Calculated properties

Within r2SCAN+U, BiFeTaO6 (P42nm) is found to have a sizes of spin moments (with spin-orbit coupling, Fe) of 4.02 μB.
LaCuGa (C2/m) was studied in DFT-r2SCAN, where its interband ε2 (3 eV) equals 9.4 and its interband ε2 (5 eV) equals 8.1.
Within DFT-r2SCAN, BaInGe2 (Pnma) is found to have an interband ε2 (0.5 eV) of 43, an interband ε2 (0.75 eV) of 27, an interband ε2 (1 eV) of 22, an interband ε2 (1.25 eV) of 21, an interband ε2 (1.5 eV) of 19 and an interband ε2 (2 eV) of 24.
Within DFT-r2SCAN, MgHfSn2 (R-3m) is found to have a plasma frequency of 5.90 eV, a rms Fermi velocity of 9.13 ×10⁵ m/s, a resistivity times mean free path of 13.8 ×10⁻¹⁶ Ω m², a lowest plasma frequency of 2.46 eV, a highest plasma frequency of 7.02 eV and a resistivity times mean free path along best axis of 10.1 ×10⁻¹⁶ Ω m².
Y6Zn5Ge (Cmmm) was studied in DFT-r2SCAN, where its nearest neighbours (Y–Zn) equals 2.97 Å and its nearest neighbours (Y–Ge) equals 3.06 Å.
Ca2MgNi4Sb3 (P-4m2) was studied in DFT-r2SCAN, where its reflectance (450 nm) equals 38 %, its reflectance (550 nm) equals 44 %, its reflectance (633 nm) equals 53 % and its reflectance (650 nm) equals 55 %.
YInS3 (R-3) was studied in r2SCAN shifted to the HSE06 gap, where its onset of direct absorption at 1 per μm equals 2.95 eV, its calculated onset above band gap equals 0.15 eV, its onset of direct absorption at 10 per μm equals 3.36 eV, its direct absorption at 589 nm equals 0.00 per μm and its efficiency of an ideal solar cell 0.5 μm thick by direct absorption equals 4.7 %.
BaCa3Ge2 (Pmc21) was studied in r2SCAN+SOC, where its valence spin splitting equals 4 meV, its valence spin splitting coefficient α equals 0.30 eV Å, its conduction spin splitting equals 0.00 meV and its conduction spin splitting coefficient α equals 0.08 eV Å.
BaCu3Ge2 (C2/m) was studied in DFT-r2SCAN, where its field gradient Vzz (Ba) equals -6.38 ×10²¹ V/m², its field gradient's asymmetry (Ba) equals 0.38, its quadrupole coupling size (Ba) equals 36.4 MHz and its highest NQR line (Ba) equals 18.6 MHz.
Within r2SCAN+rVV10, C8H13NO5S (Cmc21) is found to have a quadrupole coupling size (S) of 31.7 MHz and a highest NQR line (S) of 16.1 MHz.
Cu3MgTe4 (P-43m) was studied in DFT-r2SCAN, where its interband ε2 (3 eV) equals 0.84 and its interband ε2 (5 eV) equals 13.
Within DFT-r2SCAN, Ca3Ni7Zn2 (R-3m) is found to have a shear modulus of 46.9 GPa, a Young's modulus of 123 GPa, a Poisson ratio of 0.31, a density of 6.20 g/cm³, a hydrostatic bulk modulus of 107 GPa and a universal anisotropy index of 0.21.